Calculated properties

1. Cu2Pt3 (P-3m1): DFT (PBE) calculated bandgap 0.00 eV
2. Re2S2SeTe, sheet: DFT (PBEsol) calculated bandgap 0.00 eV
3. rhombohedral BaTiO3 (R3m), -0.5% uniaxial strain along [0001]: PBEsol0 calculated bandgap 4.74 eV [lab value: BaTiO3 (perovskite): band gap = 3.2 eV (approximate, undoped)]
4. ordered In0.5Ga0.5Se, 2D slab: r2SCAN+SOC calculated bandgap 1.91 eV
5. A-site-ordered BaLaMn2O6, no spin: DFT (PBE) calculated bandgap 0.00 eV
6. rock salt InN, on the lattice of ScN: DFT (PBEsol) calculated bandgap 0.89 eV [lab value: unstrained InN (phase not stated): band gap = 0.7 eV (typical value)]
7. ordered ZnSn0.5Ge0.5O3 (R3, no. 146), +0.75% biaxial strain in the (0001) plane: HSE06@PBE (remark: doubtful: the step to a band edge, which was taken from another method's bands, may not hold here) calculated bandgap 2.81 eV
8. thallium gallium titanium sulfide (TlGaTi2S6) (Pmm2, no. 25), -1.5% uniaxial strain along [100]: PBE0 calculated bandgap 1.92 eV